With r2SCAN meta-GGA, we obtain for a hydroxyl's O at interstitial H (charge -1; with two electrons trapped on metals) in Ga₂O₃ with an amorphous structure (remark: such values missed their lab check; a learned potential made the glass; some sites may ionize in a larger cell; most sites include a lasting rearrangement of the glass) an absolute value of C_Q(¹⁷O), averaged over 34 sites of 6.31 MHz, a lower end of the range of ¹⁷O C_Q magnitudes across 34 sites of 3.79 MHz, a largest absolute ¹⁷O quadrupole coupling constant C_Q among 34 sites of 8.02 MHz, a site-to-site variation in the absolute ¹⁷O quadrupole coupling constant C_Q (1σ, 34 sites) of 1.13 MHz, a size of the quadrupole coupling C_Q of ¹⁷O, mean over the 29 sites where it's bonded to 2 Ga of 6.42 MHz and a size of the quadrupole coupling C_Q of ¹⁷O, mean over the 3 sites where it's bonded to 3 Ga of 4.90 MHz.

With HSE06 on r²SCAN geometries, we obtain for the O atom (of those within 4 Å) whose 1s level changes most at an O vacancy holding one H (charge +1) in amorphous In-Ga-Zn oxide (In:Ga:Zn = 1:1:2) (remark: such values missed their lab check; a learned potential made the glass; some sites include a lasting rearrangement of the glass) a 3-site mean of the magnitude of C_Q = eQV_zz/h for O-17 bound to 1 In and 2 Ga of 5.80 MHz and a ¹⁷O NQCC magnitude abs(C_Q), averaged over the 5 sites where it is bonded to 1 In, 1 Ga and 2 Zn of 2.90 MHz.

With HSE06 on r²SCAN geometries, we obtain for the O atom (of those within 4 Å) whose 1s level changes most at an O vacancy holding one H (charge +1) in amorphous In-Ga-Zn oxide (In:Ga:Zn = 3:1:1) (remark: such values missed their lab check; a learned potential made the glass; some sites include a lasting rearrangement of the glass) a 4-site mean of the magnitude of C_Q = eQV_zz/h for O-17 bound to 3 In and 1 Ga of 2.23 MHz.

With HSE06 on r²SCAN geometries, we obtain for the O atom (of those within 4 Å) whose 1s level changes most at an O vacancy holding one H (charge +1) in amorphous In-Ga-Zn-O (In:Ga:Zn = 2:3:1) (remark: such values missed their lab check; a learned potential made the glass; some sites include a lasting rearrangement of the glass) an absolute value of C_Q(¹⁷O), averaged over 24 sites of 4.51 MHz, a lower end of the range of ¹⁷O C_Q magnitudes across 24 sites of 1.73 MHz, a largest absolute ¹⁷O quadrupole coupling constant C_Q among 24 sites of 6.86 MHz, a site-to-site variation in the absolute ¹⁷O quadrupole coupling constant C_Q (1σ, 24 sites) of 1.53 MHz, a 3-site mean of the magnitude of C_Q = eQV_zz/h for O-17 bound to 2 Ga and 1 Zn of 5.27 MHz and a 3-site mean of the magnitude of C_Q = eQV_zz/h for O-17 bound to 2 In and 1 Ga of 5.50 MHz.

Calculations on a hydroxyl's O at interstitial H (charge -1; with two electrons trapped on metals) in amorphous In-Ga-Zn-O (In:Ga:Zn = 4:2:3) with LAK on r²SCAN geometries (remark: such values missed their lab check; a learned potential made the glass; most sites may ionize in a larger cell; some sites include a lasting rearrangement of the glass; most sites are probably less stable than at charge +1) yield a 6-site mean of the magnitude of C_Q = eQV_zz/h for O-17 bound to 2 In and 1 Zn of 5.60 MHz.

With HSE06 on r²SCAN geometries, we obtain for a hydroxyl's O at interstitial H (charge +1) in amorphous In-Ga-Zn-O (In:Ga:Zn = 2:2:1) (remark: such values missed their lab check; a learned potential made the glass; some sites include a lasting rearrangement of the glass) an absolute value of C_Q(¹⁷O), averaged over 33 sites of 5.60 MHz, a lower end of the range of ¹⁷O C_Q magnitudes across 33 sites of 2.83 MHz, a largest absolute ¹⁷O quadrupole coupling constant C_Q among 33 sites of 7.39 MHz and a site-to-site variation in the absolute ¹⁷O quadrupole coupling constant C_Q (1σ, 33 sites) of 0.95 MHz.

With r2SCAN meta-GGA, we obtain for the O atom (of those within 4 Å) whose 1s level changes most at an O vacancy (charge 0) in amorphous In-Ga-Zn-O (In:Ga:Zn = 3:2:1) (remark: such values missed their lab check; a learned potential made the glass; some sites may ionize in a larger cell; some sites aren't minima in HSE06; some sites include a lasting rearrangement of the glass) an absolute value of C_Q(¹⁷O), averaged over 32 sites of 4.10 MHz, a lower end of the range of ¹⁷O C_Q magnitudes across 32 sites of 1.98 MHz, a largest absolute ¹⁷O quadrupole coupling constant C_Q among 32 sites of 5.84 MHz, a site-to-site variation in the absolute ¹⁷O quadrupole coupling constant C_Q (1σ, 32 sites) of 1.22 MHz, a 7-site mean of the magnitude of C_Q = eQV_zz/h for O-17 bound to 2 In and 1 Ga of 4.49 MHz and a size of the quadrupole coupling C_Q of ¹⁷O, mean over the 3 sites where it's bonded to 3 In of 5.26 MHz.

Calculations on the O atom (of those within 4 Å) whose 1s level changes most at an O vacancy (charge 0) in a-InZnO (In:Zn = 1:5) with r2SCAN meta-GGA (remark: such values missed their lab check; a learned potential made the glass; some sites may ionize in a larger cell; some sites include a lasting rearrangement of the glass) yield an absolute value of C_Q(¹⁷O), averaged over 24 sites of 2.42 MHz, a lower end of the range of ¹⁷O C_Q magnitudes across 24 sites of 0.81 MHz, a largest absolute ¹⁷O quadrupole coupling constant C_Q among 24 sites of 4.25 MHz, a site-to-site variation in the absolute ¹⁷O quadrupole coupling constant C_Q (1σ, 24 sites) of 1.05 MHz, a 9-site mean of the magnitude of C_Q = eQV_zz/h for O-17 bound to 1 In and 3 Zn of 2.23 MHz and a size of the quadrupole coupling C_Q of ¹⁷O, mean over the 8 sites where it's bonded to 4 Zn of 2.37 MHz.

Calculations on the O atom (of those within 4 Å) whose 1s level changes most at an O vacancy holding two H (charge 0) in In₂O₃ with an amorphous structure with LAK on r²SCAN geometries (remark: such values missed their lab check; a learned potential made the glass; some sites aren't minima in HSE06; some sites include a lasting rearrangement of the glass) yield an absolute value of C_Q(¹⁷O), averaged over 7 sites of 3.08 MHz, a lower end of the range of ¹⁷O C_Q magnitudes across 7 sites of 1.49 MHz, a largest absolute ¹⁷O quadrupole coupling constant C_Q among 7 sites of 5.12 MHz, a site-to-site variation in the absolute ¹⁷O quadrupole coupling constant C_Q (1σ, 7 sites) of 1.16 MHz, a size of the quadrupole coupling C_Q of ¹⁷O, mean over the 3 sites where it's bonded to 3 In of 3.96 MHz and a size of the quadrupole coupling C_Q of ¹⁷O, mean over the 4 sites where it's bonded to 4 In of 2.42 MHz.

With LAK on r²SCAN geometries, we obtain for the O atom (of those within 4 Å) whose 1s level changes most at an O vacancy holding one H (charge +1) in a-GaZnO (Ga:Zn = 1:5) (remark: such values missed their lab check; a learned potential made the glass; some sites include a lasting rearrangement of the glass) an absolute value of C_Q(¹⁷O), averaged over 22 sites of 3.68 MHz, a lower end of the range of ¹⁷O C_Q magnitudes across 22 sites of 1.48 MHz, a largest absolute ¹⁷O quadrupole coupling constant C_Q among 22 sites of 5.75 MHz, a site-to-site variation in the absolute ¹⁷O quadrupole coupling constant C_Q (1σ, 22 sites) of 1.17 MHz, a 7-site mean of the magnitude of C_Q = eQV_zz/h for O-17 bound to 1 Ga and 2 Zn of 4.75 MHz and a 7-site mean of the magnitude of C_Q = eQV_zz/h for O-17 bound to 1 Ga and 3 Zn of 2.68 MHz.

With r2SCAN meta-GGA, we obtain for the O atom (of those within 4 Å) whose 1s level changes most at an O vacancy (charge +2) in a-GaZnO (Ga:Zn = 1:2) (remark: such values missed their lab check; a learned potential made the glass; most sites include a lasting rearrangement of the glass) an absolute value of C_Q(¹⁷O), averaged over 31 sites of 3.97 MHz, a lower end of the range of ¹⁷O C_Q magnitudes across 31 sites of 1.44 MHz, a largest absolute ¹⁷O quadrupole coupling constant C_Q among 31 sites of 6.37 MHz, a site-to-site variation in the absolute ¹⁷O quadrupole coupling constant C_Q (1σ, 31 sites) of 1.38 MHz, a 5-site mean of the magnitude of C_Q = eQV_zz/h for O-17 bound to 2 Ga and 1 Zn of 5.70 MHz and a 4-site mean of the magnitude of C_Q = eQV_zz/h for O-17 bound to 2 Ga and 2 Zn of 3.06 MHz.

Calculations on a hydroxyl's O at interstitial H (charge -1; with two electrons trapped on metals) in a-InGaZnO₄ (low density, 4.75 g/cc) with HSE06 on r²SCAN geometries (remark: such values missed their lab check; a learned potential made the glass; some sites may ionize in a larger cell; some sites aren't minima in HSE06; some sites include a lasting rearrangement of the glass; most sites are probably less stable than at charge +1) yield an absolute value of C_Q(¹⁷O), averaged over 34 sites of 6.16 MHz, a lower end of the range of ¹⁷O C_Q magnitudes across 34 sites of 4.14 MHz, a largest absolute ¹⁷O quadrupole coupling constant C_Q among 34 sites of 7.87 MHz and a site-to-site variation in the absolute ¹⁷O quadrupole coupling constant C_Q (1σ, 34 sites) of 0.81 MHz.

Calculations on a hydroxyl's O at interstitial H (charge -1; with two electrons trapped on metals) in a-InZnO (In:Zn = 2:1) with HSE06 on r²SCAN geometries (remark: such values missed their lab check; a learned potential made the glass; most sites may ionize in a larger cell; some sites aren't minima in HSE06; most sites include a lasting rearrangement of the glass; most sites are probably less stable than at charge +1) yield a size of the quadrupole coupling C_Q of ¹⁷O, mean over the 6 sites where it's bonded to 3 In of 4.99 MHz, a 3-site mean of the magnitude of C_Q = eQV_zz/h for O-17 bound to 1 In and 1 Zn of 4.75 MHz and a 9-site mean of the magnitude of C_Q = eQV_zz/h for O-17 bound to 1 In and 2 Zn of 5.79 MHz.

With r2SCAN meta-GGA, we obtain for the O atom (of those within 4 Å) whose 1s level changes most at an O vacancy (charge +2) in a-GaZnO (Ga:Zn = 1:1) (remark: such values missed their lab check; a learned potential made the glass; most sites include a lasting rearrangement of the glass) an absolute value of C_Q(¹⁷O), averaged over 36 sites of 4.50 MHz, a lower end of the range of ¹⁷O C_Q magnitudes across 36 sites of 1.31 MHz, a largest absolute ¹⁷O quadrupole coupling constant C_Q among 36 sites of 6.68 MHz, a site-to-site variation in the absolute ¹⁷O quadrupole coupling constant C_Q (1σ, 36 sites) of 1.51 MHz, a 12-site mean of the magnitude of C_Q = eQV_zz/h for O-17 bound to 2 Ga and 1 Zn of 5.55 MHz and a 3-site mean of the magnitude of C_Q = eQV_zz/h for O-17 bound to 2 Ga and 2 Zn of 3.46 MHz.

With HSE06 on r²SCAN geometries, we obtain for the O atom (of those within 4 Å) whose 1s level changes most at an O vacancy holding one H (charge -1; with two electrons trapped on metals) in a-InZnO (In:Zn = 1:1) (remark: such values missed their lab check; a learned potential made the glass; most sites may ionize in a larger cell; some sites aren't minima in HSE06; most sites are probably less stable than at charge +1) an absolute value of C_Q(¹⁷O), averaged over 18 sites of 3.17 MHz, a lower end of the range of ¹⁷O C_Q magnitudes across 18 sites of 2.00 MHz, a largest absolute ¹⁷O quadrupole coupling constant C_Q among 18 sites of 5.14 MHz, a site-to-site variation in the absolute ¹⁷O quadrupole coupling constant C_Q (1σ, 18 sites) of 0.81 MHz, a 8-site mean of the magnitude of C_Q = eQV_zz/h for O-17 bound to 2 In and 2 Zn of 3.02 MHz and a 3-site mean of the magnitude of C_Q = eQV_zz/h for O-17 bound to 3 In and 1 Zn of 2.82 MHz.

Calculations on the O atom (of those within 4 Å) whose 1s level changes most at an O vacancy holding one H (charge -1; with two electrons trapped on metals) in amorphous In-Ga-Zn-O (In:Ga:Zn = 1:1:4) with LAK on r²SCAN geometries (remark: such values missed their lab check; a learned potential made the glass; most sites may ionize in a larger cell; some sites include a lasting rearrangement of the glass; most sites are probably less stable than at charge +1) yield an absolute value of C_Q(¹⁷O), averaged over 22 sites of 3.01 MHz, a lower end of the range of ¹⁷O C_Q magnitudes across 22 sites of 1.06 MHz, a largest absolute ¹⁷O quadrupole coupling constant C_Q among 22 sites of 4.73 MHz, a site-to-site variation in the absolute ¹⁷O quadrupole coupling constant C_Q (1σ, 22 sites) of 1.04 MHz, a ¹⁷O NQCC magnitude abs(C_Q), averaged over the 3 sites where it is bonded to 1 In, 1 Ga and 2 Zn of 2.48 MHz and a 4-site mean of the magnitude of C_Q = eQV_zz/h for O-17 bound to 1 In and 3 Zn of 2.36 MHz.